Simulation summary

Al at the Σ7 (321)[-111] symmetric tilt grain boundary in bcc Mo, substituting on the most open Mo site, one solute atom per 0.93 nm² by r2SCAN (remark: this method missed its lab check) => energy change on moving the solute from a substitutional site in bulk Mo to the segregation site 0.02 eV